First-principles data

* Si2Zr (space group #63), decohesion between adjacent (100) planes, C49 phase with c < a < b, cleaved so that one atomic plane's atoms go partly to each side, leaving 1 Zr and 1 Si per cell on top of one surface and 1 Zr and 3 Si per cell on the other: r2SCAN meta-GGA (remark: r2SCAN probably overstates the clean faces' magnetism; this cut was chosen for its relaxed work, and a flat one may break fewer bonds) largest atomic magnetic moment (at a rigid opening of 2.6 Å) 0.18 μB, largest atomic magnetic moment (at a rigid opening of 3.6 Å) 0.20 μB, largest atomic magnetic moment (rigidly separated, far apart) 0.22 μB
* amorphous InGaZnO4 (a-InGaZnO4), O atom (bonded to 2 In and 1 Ga; 2.86 Å from the defect) at an O vacancy with one H 4.1 Å away (charge -1; as H on metal; the missing O was bonded to 2 Ga and 1 Zn; the metals nearest to the vacant site are In at 2.0 Å, In at 2.1 Å, In at 2.4 Å, Ga at 2.8 Å and Ga at 3.5 Å): LAK on r²SCAN geometries (remark: such values missed their lab check; a learned potential made the glass; it may ionize in a larger cell; metals trap two of the electrons, and in HSE06 such forms are almost never as stable as charge +1) quadrupole coupling C_Q of ¹⁷O -4.40 MHz